Computed values

LaIrSbO6 in P-31c / MACE-MPA-0 (machine-learned potential) / E_f: -1.99 eV/atom
rhombohedral B7P3As2Sb2 in #160 / PET-MAD-S 1.6 (machine-learned potential) / E_f: -0.05 eV/atom
orthorhombic Zn3P2O8 in #64 / r²SCAN / E_f: -2.13 eV/atom; vs experiment: Zn3P2O8 (phase not stated): formation enthalpy -2892 kJ/mol (298 K)
ScIn3S6 in R-3 / LDA (remark: doubtful: it includes the strain energy of another functional's geometry) / E_f: -1.00 eV/atom
trigonal Nb3CrAl2C2 in #156 / PBEsol / E_f: -0.46 eV/atom
tetragonal Ag3CuAl4Te8 in #81 / PET-OMat-S+D3(BJ) (machine-learned potential) / E_f: -0.26 eV/atom
MnFeCoPt in I-4m2 / PBEsol (remark: not the ground state) / E_f: -0.05 eV/atom
Mo2Co3Al in P63/mmc / PBEsol / E_f: -0.17 eV/atom